Simulation summary

formula  symmetry  case  functional  remark  result
shorted metal-ferroelectric-metal structure of Pca2_1 ZrO2(001) with Ti-terminated TiN(111) as top and bottom electrodes  -  8 cation planes thick, rock-salt TiN strained to fit the film, abrupt single-domain model, polarization counted from cubic fluorite, with 1/2 O added and 1/2 H added for each outermost cation at its top interface, polarized away from the top interface  RPBE on r2SCAN+rVV10 geometries  not checked against measurements; includes any change in the interface's reconstruction  energy change from the stoichiometric interface relative to O2 and H2 at 0 K, uncorrected -4.76 eV per OH added
single Mo adatom at an A step (with a square microfacet) of Zr(0001)  -  -  transition-state theory on RPBE with PBEsol's prefactor  the same calculation in r2SCAN+rVV10 missed its lab check on barriers; the slab's magnetism may be an artefact; the prefactor is assumed, and may be tenfold off  single-path rate of adatom descent at the step via atomic exchange at 25 °C 1.6e+11 s⁻¹
3R-molybdenum disulphide  No. 160  iron on the molybdenum site (Fe_Mo)  DD-RSH-CAM  less sure for a partly filled d or f shell; this method missed its lab check  transition level ε(-1/-2) measured down from the CBM 0.42 eV
2H-WS2 (P63/mmc) substitutionally doped with selenium to 3.7×10²⁰ cm⁻³ (1% of the sulfur sites)  -  layered crystal in bulk form, neutral dopant superlattice, r2SCAN+rVV10 cell parameters of the undoped host, SOC excluded  LAK on r2SCAN+rVV10 geometries  not checked against measurements  calculated forbidden energy gap of the dopant-free host 1.193 eV; energy separation of filled and empty bands in the doped crystal at the calculated k-points 1.189 eV
first TS of aqueous HO2⁻-mediated Si-Si bond oxidation in the silicon model cluster Si(SiH3)(OH)2-SiH3  -  6 further explicit waters, etchant at 1 mol/L, multistep oxidation; at this point: Si-O forms  B3LYP-D4/C-PCM  -  Si-Si bond distance (bond to the leaving group) 2.393 Å; imaginary frequency (absolute value) 92 cm-1; Si-O distance (forming bond) 2.179 Å; forming bond–leaving group bond angle 178 deg
Ge_Ga defect near the interface between amorphous Al2O3 and the amorphous InGa3Zn2O8 beneath it  -  distance to interface 1 = 0.6 Å, in a-InGa3Zn2O8, O coordination number 4  HSE06  one site in one model; one charge is only metastable; the glass itself may hold the carrier; this method missed its lab check; includes rebonding  vertical defect level above the valence band edge of amorphous InGa3Zn2O8, charge state -1 to 0 1.01 eV; Franck-Condon shift in the final state of the -1 → 0 charge transition 1.86 eV; configuration-coordinate difference ΔQ between the 0 and -1 charge states 10.3 amu^½ Å
Mo2C (dimolybdenum carbide)  No. 60  gold on the molybdenum site (Au_Mo)  r2SCAN  not checked against measurements  solution energy of Au relative to bulk Au and bulk Mo 2.91 eV
ordered Hf0.5Zr0.5O2  No. 7  antimony on the hafnium site (Sb_Hf), μ_tot(q = -2) = 1 μB, μ_tot(q = -3) = 0 μB, q = -3 in a metastable atomic configuration  HISS  one charge is never the lowest (negative U); the same atoms are lower as another defect; such values missed their lab check  vertical photoionization energy for electron emission from charge state -3 2.15 eV
zinc-blende GaP  F-43m  Ta on Ga's site, charge 0, spin 1, about Td symmetry, nucleus: P with 4 Ga at 2.35 to 2.36 Å, 5.96 Å from the atom with the most spin, mean of 12 alike  PBEsol on HSE06 geometries  the isotropic part lacks core polarization; in a test radical the isotropic part was over 25% off the all-electron value  ³¹P Fermi contact hyperfine constant 6.90 MHz; axial hyperfine parameter b of phosphorus-31 (with A∥ = a + 2b) 0.84 MHz
amorphous In-Zn oxide (In:Zn = 2:1)  -  mean spectrum of 8 random O atoms, defect-free, quenched sample 5, 1 eV broadening, energy scale calibrated to ZnO's measured peak  r2SCAN with half a core hole  not checked against measurements; a learned potential made the glass  O K-edge XAS peak cross-section (1st of 2 peaks) 0.91 Mb; O K-edge XAS intensity at the top of peak 2 of 2 (as a cross section) 0.87 Mb
SrF2 (strontium fluoride)  No. 225  fluorite phase, (111)[11-2] shear deformation with the remaining strain components free to relax  PBEsol  the same calculation in r2SCAN missed its lab check; in r2SCAN an instability sets in before the peak  τ_ideal (true shear stress, first peak) 9.46 GPa
system of one He atom and a single unsupported 1H-MoTe2 sheet without defects  -  activated complex for permeation  r2SCAN+rVV10  -  distance along the surface normal from the sheet mid-plane 0.93 Å; net Bader charge of helium -0.14 e; minimum guest-to-sheet helium–molybdenum distance r_min 2.30 Å; minimum guest-to-sheet helium–tellurium distance r_min 2.40 Å; pore widening as mean in-plane displacement of the nearest Mo atoms away from the guest 0.14 Å; pore widening as mean in-plane displacement of the nearest Te atoms away from the guest 0.20 Å
bare monoclinic-phase ZrO2 (-111) substrate  -  surface Zr atom (bonded to 6 O, and to F of the adsorbate; 1.3 Å below the adsorbate-free surface's top heavy atom; one of 2 alike) beside intact adsorbed BF3, adsorbate coverage of 0.75 per nm²  r2SCAN+rVV10  -  shortest Zr–O bond length 2.10 Å; distance from Zr to its farthest bonded O neighbor 2.20 Å; Zr–F bond length to the adsorbate 2.26 Å
MgO (magnesia)  -  hydrogen–scandium complex (H_i–Sc_Mg), charge +1, spin 1/2, about C3v symmetry, nucleus: H with 4 O at 1.74 to 1.98 Å, 3 Mg at 1.88 Å and 1 Sc at 1.93 Å, part of the defect and with the most spin  HSE06  this charge is never the stable one  smallest-magnitude principal value of the ¹H hyperfine tensor 1066 MHz; ¹H principal hyperfine coupling constant (intermediate in magnitude) 1066 MHz; largest-magnitude eigenvalue of A(¹H) 1073 MHz
Os2Al3  No. 139  self-supporting film (orientation (001), thickness 2.12 nm), atomic layers: 15, termination: Al on Os (both surfaces), as-cut outer layer spacing: 1.26 Å  RPBE on rescaled r2SCAN geometries  -  Fermi-level DOS per atom 0.284 states/(eV atom)
bare Pt(111) slab  -  Pt atom (in C9H15Pt; bonded to 8 C) of the adsorbed product of the step Pt(MeCp)Me3 → C9H15Pt* + H* (Pt(MeCp)Me3 dissociates at a C-H bond of the ring's methyl), adsorbate coverage of 0.94 per nm²  r2SCAN on r2SCAN+rVV10 geometries  the program warned about the relaxation's electronic state; the product may have lower forms; a charge-transfer final state, so the main line may lie higher  Pt Bader charge (core-hole state, incl. hole charge) 0.42 e; core-hole-induced increase in the adsorbate's Bader electron count (overestimates CT) 0.90
a-InGaZnO (In:Ga:Zn = 4:1:1)  -  In atom (bonded to 6 O; 3.89 Å from the defect) at an O vacancy (charge 0; the missing O was bonded to 2 In, 1 Ga and 1 Zn; nearest metals Zn at 1.7 Å, Ga at 1.7 Å, In at 2.4 Å, In at 2.4 Å and Ga at 3.3 Å)  HSE06 on r2SCAN geometries  such values missed their lab check, which had only other elements; a learned potential made the glass  ¹¹⁵In quadrupolar coupling constant C_Q -185 MHz
gas-phase protolysis ScCp2Cl + N2H4 → Sc(NH2NH)CpCl + CpH  -  -  transition-state theory with Eckart tunneling on ωB97M-V//ωB97X-D3(BJ)  this method missed its lab check on rates  log₁₀[k_∞(100 °C)/(cm³ molec⁻¹ s⁻¹)] -22.9; log₁₀[k_∞(200 °C)/(cm³ molec⁻¹ s⁻¹)] -21.2; log₁₀[k_∞(300 °C)/(cm³ molec⁻¹ s⁻¹)] -20.1; log₁₀[k_∞(400 °C)/(cm³ molec⁻¹ s⁻¹)] -19.3
a-GeO2  -  one H2O molecule, at one supercell's bottleneck, with a closest H–O contact of 1.93 Å and its centre 2.01 Å from the nearest atom of the empty host  transition-state theory on r2SCAN+rVV10  not checked against measurements; a learned potential made the glass; one of the path's saddles is unconfirmed, so the barrier may be too low; a lower path may be missing; uncertain by an order of magnitude or more; a real film may be far more permeable  log₁₀[P/(mol m⁻¹ s⁻¹ Pa⁻¹)] (that cell, dilute gas, 200 °C) -14.3; log₁₀[P/(mol m⁻¹ s⁻¹ Pa⁻¹)] (that cell, dilute gas, 400 °C) -14.6
fluorinated anatase TiO2(101), with 5.2 terminal F and 5.2 bridging F per nm², after adsorbing 1.7 HF per nm²  -  removal of one surface atom as H2O(g), in-plane supercell area: 1.16 nm2  rev-vdW-DF2//r2SCAN+rVV10  not checked against measurements; a rebuilt layer, which a real surface needn't reach; an upper bound  minimum removal energy over the sites sampled, any ligands coming from the surface 0.80 eV
a 6-atom Ag cluster on bare RuO2(110)  -  unreacted with the surface  r2SCAN+rVV10  this method missed its lab check; the slab's magnetism may be an artefact  flat-lying to heaped or upright conversion energy 0.38 eV
Ge (germanium)  -  substitutional cobalt impurity (Co_Ge), in the -1 charge state with spin 1, roughly C_3v point symmetry, at the measured lattice  HSE06  sensitive to the k-mesh  net unpaired spin on all cobalt atoms combined 2.29 electrons; net unpaired spin on all germanium atoms combined -0.29 electrons
reaction SnF4(OH2)(g) + e⁻ → SnF4⁺(g) + H2O(g) + 2e⁻  -  -  CCSD(T)//ωB97X-D3(BJ)  not checked against measurements  0 K thermochemical threshold energy 15.05 eV
amorphous ternary oxide containing gallium and zinc in a mole ratio of 2 to 1  -  Zn atom (neighbours O at 1.85, 1.85 and 1.95 Å; nearest metal Zn at 2.96 Å; 2.29 Å from the defect) at an O vacancy (charge +2; the missing O was bonded to 2 Ga and 1 Zn; nearest metals Ga at 2.3 Å, Zn at 2.3 Å, Ga at 2.4 Å, Ga at 3.1 Å and Ga at 3.4 Å)  HSE06 ΔSCF on r2SCAN geometries  not checked against measurements; a learned potential made the glass; without the cell's charged background, about 0.2 eV higher per unit of positive charge  E_B(Zn 2p) − ⟨E_B(Zn 2p, defect-free film)⟩ 0.27 eV
W adatom on the mixed Si–W termination of C11b WSi2(110)  -  bulk-terminated surface  RPBE  not checked against measurements; its lowest form is W on Si's site plus Si adatom; this ideal face wouldn't be stable in equilibrium; may not be converged with the cell's size  E_f,eff (300 °C, stoichiometric bulk reference) 1.56 eV
beta-Ga2O3  C2/m  S on O's site next to Zn on Ga's site, charge -1, on the O site with 3 Ga at 1.84 to 1.94 Å and the Ga site with 4 O at 1.84 to 1.87 Å, atom: Ga with 5 O at 1.94 to 2.13 Å and 1 S at 2.25 Å, 2.3 Å from the defect  PBEsol ΔSCF on r2SCAN geometries  such values missed their lab check, which had only other elements  gallium 2p core-electron binding energy minus its value at the same site in the defect-free lattice -0.38 eV; Ga 2p core-level binding energy shift relative to the average over Ga sites in the perfect crystal -0.44 eV
sapphire (aluminum oxide)  -  osmium on the aluminum site (Os_Al), charge +2, spin 3/2, about C3 symmetry, nucleus: Al with 6 O at 1.84 to 1.96 Å, 3.33 Å from the atom with the most spin, mean of 3 alike  HSE06  the isotropic part lacks core polarization  smallest-magnitude principal component of A(²⁷Al) 2.47 MHz; aluminum-27 A-tensor principal value ranked second by magnitude 2.63 MHz; principal ²⁷Al hyperfine coupling of largest magnitude 5.09 MHz
WZ Al0.86B0.14N(0001) between W-terminated WN(0001) plates with no voltage across them  -  8 cation layers, chemically ordered alloy with zigzag chains of the minority cation, NiAs-structured WN strained to fit the film, single ferroelectric domain  LDA on r2SCAN+rVV10 geometries  the same calculation in r2SCAN+rVV10 missed its lab check; the electrode is strained by up to 5.5%; an interface reacted; includes any change in the interface's bonding  ferroelectric modulation of the electron barrier height (polarisation away from minus towards the electrode) -0.27 eV
alpha-quartz silicon dioxide  -  potassium–carbon complex (K_i–C_Si), charge 0, spin 1/2, about C1 symmetry, nucleus: Si with 4 O at 1.60 to 1.62 Å, 2.86 Å from the atom with the most spin  HSE06  -  atomic spin population (Voronoi partitioning) 0.017 electrons; s-orbital spin population in the atom's PAW sphere 0.004 electrons; atomic p spin population ρ_p (PAW sphere) 0.007 electrons; d-orbital spin population in the atom's PAW sphere 0.004 electrons
amorphous AlOF  -  ligand transfer F* + Ga(CH3)3 → CH3* + GaF(CH3)2, which hands CH3 to a top Al atom (originally bonded to 4 F and 2 O), in-plane supercell area: 1.39 nm2  HSE06-D3(BJ)//r2SCAN+rVV10  not checked against measurements; one site of one small amorphous model; the starting site has a lower form  reactant adsorption energy before reaction (negative means binding) -0.94 eV; ΔE_rxn (separated reactants → adsorbed products, before desorption) -0.22 eV
H interstitial in 1:2:1 (In:Ga:Zn) amorphous In-Ga-Zn oxide  -  sample-averaged value  r2SCAN + transition-state theory  a learned potential made the glass; the activation energy is too high, to judge by measurements  base-10 logarithm of the defect diffusivity in cm²/s at 100 °C, Fermi energy at the conduction band edge, with trapping at charge -1 -18.0; base-10 logarithm of the defect diffusivity in cm²/s at 200 °C, Fermi energy at the conduction band edge, with trapping at charge -1 -14.5; base-10 logarithm of the defect diffusivity in cm²/s at 300 °C, Fermi energy at the conduction band edge, with trapping at charge -1 -12.2; base-10 logarithm of the defect diffusivity in cm²/s at 400 °C, Fermi energy at the conduction band edge, with trapping at charge -1 -10.7
N dangling bond bonded to two Si and one Ga, close to the interface of Si3N4 on polar GaN faces  -  Ga-face (0001) GaN/a-Si3N4 interface 1, 1.4 Å into the Si3N4  HISS  one site in one model; shallow levels aren't counted; the carrier is trapped on other atoms nearby  thermodynamically stable charge state for E_F at the GaN valence band maximum 0.00 e; thermodynamically stable charge state at E_F = E_CBM in GaN -1 e